Simulation summary

Within LAK ΔSCF on r²SCAN geometries, a Ga atom (neighbours O at 1.82, 1.83, 1.98, 2.01 and 2.22 Å; nearest metal Ga at 2.82 Å; 2.66 Å from the defect) at an O vacancy (charge +2; the missing O was bonded to 3 Ga; nearest metals Ga at 2.4 Å, Ga at 2.7 Å, Ga at 2.8 Å, Ga at 3.0 Å and Ga at 3.0 Å) in amorphous Ga2O3 (remark: not checked against measurements; a learned potential made the glass; without the cell's charged background, about 0.2 eV higher per unit of positive charge) is found to have a Ga 2p core-level shift (CLS) from the mean Ga binding energy in the pristine film of 0.28 eV.